r2SCAN predicts that a B-for-Si substitution complexed with an As-for-Si substitution in alpha-quartz silica (space group P3_221, no. 154) (net charge 0 e) has a Bader charge of O (one atom 2.9 Å from the defect's centre) of -1.36 e, a Bader charge of Si (one atom 3.2 Å from the defect's centre) of 3.23 e, a Bader charge of Si (mean over 2 atoms 3.6 Å from the defect's centre) of 3.23 e, a Bader charge of Si (mean over 2 atoms 3.9 Å from the defect's centre) of 3.23 e, a Bader charge of O (one atom 4.3 Å from the defect's centre) of -1.62 e and a Bader charge of Si (one atom 4.5 Å from the defect's centre) of 3.23 e.
r²SCAN on r²SCAN+rVV10 geometries gives a surface O atom (bonded to 2 H and Hf; donating an H bond to Br, donating an H bond to O; 0.1 Å below the adsorbate-free surface's top heavy atom) beside reacted HBr (split into Br (with no bond to the surface) and H (on O)) on amorphous HfO2 surface at a coverage of 6.7 OH per nm² (at a coverage of 0.84/nm²) (remark: one small patch, and a learned potential made the glass; other products may be lower) a Bader charge of O (ground state) of -1.33 e and a Bader charge of O (with the core hole, counting its charge) of -0.82 e.
r2SCAN predicts that an Au-for-Al substitution in α-alumina (charge -2, atom: O with 3 Al at 1.78 to 1.87 Å, 2.7 Å from the defect) has a Bader charge of O (ground state) of -1.64 e and a change in the Bader charge of O (from the perfect crystal) of 0.03 e.